DFT results

We ran PBE+U on MnCoSi2O6 (space group C2/c) and found that its theoretical gap between filled and empty bands at the mesh's k-points, which can be wider than the band gap (0 if under 0.1 eV) is 2.73 eV.
We ran LDA on Ge2SbAsTe5 (space group P3m1) and found that its theoretical band gap is 0.17 eV.